DFT results

[PET-OMat-S (machine-learned potential)] tetragonal Ti₂NbMn₃ in No. 123, -2.25% uniaxial strain along [001]: volume per atom = 14 Å³ per atom
[MACE-MPA-0 (machine-learned potential)] Pt6CuSb in P4/mmm, P4/mmm order with 33% unlike pairs: volume per atom = 16 Å³ per atom
[MACE-MPA-0 (machine-learned potential)] monoclinic Cs₂KAg₃O₆ in No. 12: volume per atom = 20 Å³ per atom
[rVV10] trigonal ordered Si₀.₅Ge₀.₅S₂ in No. 164: volume per atom = 20 Å³ per atom
[r2SCAN] monoclinic Sr₃WO₆ in No. 12: volume per atom = 15 Å³ per atom
[r2SCAN] tetragonal Pb₄HgSeTe₄ in No. 107: volume per atom = 33 Å³ per atom
[HSE06] Sr2AlNbO6 in Fm-3m, +0.75% biaxial strain in the (111) plane: volume per atom = 12 Å³ per atom
[PET-MAD-S 1.6 (machine-learned potential)] cubic Sr₂Au₆In in No. 225, at 2 GPa: volume per atom = 23 Å³ per atom